Formula	Space group	Case	Method	Result
GaInO4Zn	P2/m, monoclinic	magnesium dopant on a zinc site (Mg_{Zn}), 0 charge state, Ga and Zn arranged in ordered rows	DFT (r2SCAN)	net Bader charge of one indium atom located 3.6 Å from the centre of the defect 1.93 e
c-In2O3	-	fluorine interstitial defect paired with a fluorine dopant on an oxygen site (F_{i}–F_{O}), charge state 0	DFT (r2SCAN)	net Bader charge of one indium atom located 1.8 Å from the centre of the defect 2.00 e; net Bader charge of one indium atom located 2.3 Å from the centre of the defect 1.97 e; mean Bader charge on 2 O atoms at 2.6 Å from the defect centre -1.28 e; net Bader charge of one indium atom located 2.7 Å from the centre of the defect 1.95 e; net Bader charge of one oxygen atom located 2.8 Å from the centre of the defect -1.28 e; net Bader charge of one indium atom located 3.0 Å from the centre of the defect 1.96 e